Computed values

When ordered ScPt₂Zn₀.₅Cd₀.₅ (space group Cmmm) is calculated with MACE-MPA-0 (machine-learned potential), the K_0 is 156 GPa.
When ordered Li₀.₅Na₀.₅NbO₃ (space group Pmm2) is calculated with PBEsol, the K_0 is 130 GPa.
We ran HSE06 on LiCaIrH₆ (lithium calcium iridium hydride) (space group F-43m) and found that its K_0 is 49 GPa.
When TiRuGe (titanium ruthenium germanide) (space group P-62m) is calculated with PBEsol, the K_0 is 203 GPa.
We ran SevenNet-0+D3(BJ) (machine-learned potential) on LaAsO₃ (space group R3m) and found that its K_0 is 47 GPa.
When Ca2Pd3Zn (space group R-3m) is calculated with PBEsol, the K_0 is 96 GPa.
We ran HSE06 on Ga2Al2P3Sb (space group P3m1) and found that its K_0 is 78 GPa.
We ran PBEsol on KBrCl₂ (space group R-3m) and found that its K_0 is 14 GPa.
We ran PET-MAD-S 1.6 (machine-learned potential) on the Hf-Mo compound HfMo₅ (space group P4/mmm) and found that its K_0 is 174 GPa.
When Zr₂PtRuSi₂ (zirconium platinum ruthenium silicide) (space group Pmn2₁) is calculated with r2SCAN, the K_0 is 198 GPa.
We ran PBEsol on the Nb-Pt-Cu compound NbPtCu₄ (space group F-43m) and found that its K_0 is 213 GPa.
We ran PBEsol on Zr4Cu3PdAl4 (space group P2/m) and found that its K_0 is 134 GPa.
When Sc₃AuGa₂AlGe₂ (space group Amm2) is calculated with PET-OMAD-S (machine-learned potential), the K_0 is 93 GPa.
When ordered Mg₀.₅Zn₀.₂₅Cd₀.₂₅Se (space group Cm) is calculated with PBEsol, the K_0 is 52 GPa.
When WTaTiC₃ (tungsten tantalum titanium carbide) (space group P-6) is calculated with PET-OMat-S (machine-learned potential), the K_0 is 277 GPa.
We ran PET-MAD-S 1.6 (machine-learned potential) on HfRu₂P₂ (hafnium ruthenium phosphide) (space group I4/mmm) and found that its K_0 is 204 GPa.
When B₅P₂As₂Sb (space group R3m) is calculated with GFN1-xTB (tight binding), the K_0 is 151 GPa.
We ran PBEsol on the W-Mo-Co-Al compound WMoCoAl (space group F-43m) and found that its K_0 is 238 GPa.
When Ca2Ir2GaSi (space group P4mm) is calculated with PET-MAD-S 1.6 (machine-learned potential), the K_0 is 59 GPa.
When Rb₂LiTlI₄ (rubidium lithium thallium iodide) (space group P2/m) is calculated with PBEsol, the K_0 is 15 GPa.
When NaIrS₂ (sodium iridium sulfide) (space group P6₃/mmc) is calculated with PBEsol, the K_0 is 77 GPa.
When Ga₂AsPSe₆Te₂ (space group P1) is calculated with PET-MAD-S 1.6 (machine-learned potential) (remark: doubtful: it relaxed to a cell whose proportions differ from the given one's by over 8%), the K_0 is 20 GPa.
When CsNa₂LaI₆ (cesium sodium lanthanum iodide) (space group R3) is calculated with PET-OMat-S (machine-learned potential), the K_0 is 9 GPa.
When Ag₂CdPbTe₄ (silver cadmium lead telluride) (space group I-42m) is calculated with LDA, the K_0 is 47 GPa.
When the Ag-Cu-Sn compound AgCu₄Sn (space group F-43m) is calculated with PET-MAD-S 1.6 (machine-learned potential), the K_0 is 113 GPa.
When Nd₆IrO₁₂ (neodymium iridium oxide) (space group R-3) is calculated with SevenNet-0 (machine-learned potential), the K_0 is 116 GPa.
When the Zr-Nb-W compound ZrNbW₄ (space group F-43m) is calculated with PET-OMAD-S (machine-learned potential), the K_0 is 227 GPa.
We ran HSE06 on the Au-In compound Au₆In (space group P4/mmm) and found that its K_0 is 114 GPa.
We ran PBEsol on NaH₂SI (space group Pmma) and found that its K_0 is 13 GPa.
When Ca₆SeS₅ (space group C2/m) is calculated with PET-OMAD-S (machine-learned potential), the K_0 is 59 GPa.
When CdSiF₆ (space group R-3) is calculated with HSE03, the K_0 is 19 GPa.
We ran PBEsol on ordered MoGe₀.₅Si₁.₅ (space group P4/nmm) and found that its K_0 is 210 GPa.